First-principles data

| Compound | Symmetry | Method | net magnetization [μB per atom] |
|---|---|---|---|
| Bi2Hg2Te3 | P-3m1, trigonal | r2SCAN+rVV10 | 0.00 |
| HfZr2Si3O12 | Fddd | r2SCAN | 0.00 |
| Li3PtGe | P-6 | r2SCAN | 0.00 |
| Cs5MnSe4 | I-4, tetragonal | PBE | 0.40 |
| SrCuMnAsO6 | C2, monoclinic | r2SCAN | 0.00 |
| Lu3Ni2CuAl3 | P-62m, hexagonal | r2SCAN | 0.00 |
| BaMg2Sb2 | P-3m1, trigonal | HSE06 | 0.00 |
| YNi5GeSi2 | Cmcm, orthorhombic | r2SCAN | 0.00 |